[r2SCAN] YGa4 in Imma: imaginary part of the interband dielectric function at 0.5 eV = 131, imaginary part of the interband dielectric function at 0.75 eV = 69, imaginary part of the interband dielectric function at 1 eV = 58, imaginary part of the interband dielectric function at 1.25 eV = 59, imaginary part of the interband dielectric function at 1.5 eV = 56, imaginary part of the interband dielectric function at 2 eV = 38
[r2SCAN] Ir2ZnAl8 in C2/m: imaginary part of the interband dielectric function at 0.5 eV = 41, imaginary part of the interband dielectric function at 0.75 eV = 34, imaginary part of the interband dielectric function at 1 eV = 32, imaginary part of the interband dielectric function at 1.25 eV = 32, imaginary part of the interband dielectric function at 1.5 eV = 24, imaginary part of the interband dielectric function at 2 eV = 25
[r2SCAN] MgZr2Rh2 in No. 71: imaginary part of the interband dielectric function at 3 eV = 19, imaginary part of the interband dielectric function at 5 eV = 9.5
[r2SCAN] Hf3Zr7Ga3Sb3 in No. 189: imaginary part of the interband dielectric function at 0.5 eV = 43, imaginary part of the interband dielectric function at 0.75 eV = 35, imaginary part of the interband dielectric function at 1 eV = 26, imaginary part of the interband dielectric function at 1.25 eV = 26, imaginary part of the interband dielectric function at 1.5 eV = 25, imaginary part of the interband dielectric function at 2 eV = 21
[r2SCAN] TaNb2Sn in No. 131: imaginary part of the interband dielectric function at 0.5 eV = 84, imaginary part of the interband dielectric function at 0.75 eV = 50, imaginary part of the interband dielectric function at 1 eV = 37, imaginary part of the interband dielectric function at 1.25 eV = 32, imaginary part of the interband dielectric function at 1.5 eV = 28, imaginary part of the interband dielectric function at 2 eV = 24
[r2SCAN] SrCaAg4 in Imm2: imaginary part of the interband dielectric function at 3 eV = 3.8, imaginary part of the interband dielectric function at 5 eV = 3.9
[r2SCAN] Ti2CuGa2 in No. 127: imaginary part of the interband dielectric function at 0.5 eV = 60, imaginary part of the interband dielectric function at 0.75 eV = 29, imaginary part of the interband dielectric function at 1 eV = 32, imaginary part of the interband dielectric function at 1.25 eV = 27, imaginary part of the interband dielectric function at 1.5 eV = 28, imaginary part of the interband dielectric function at 2 eV = 23
[r2SCAN+rVV10] La5S7 in C2/m: imaginary part of the interband dielectric function at 0.5 eV = 2.8, imaginary part of the interband dielectric function at 0.75 eV = 5.0, imaginary part of the interband dielectric function at 1 eV = 3.3, imaginary part of the interband dielectric function at 1.25 eV = 2.0, imaginary part of the interband dielectric function at 1.5 eV = 0.60, imaginary part of the interband dielectric function at 2 eV = 0.43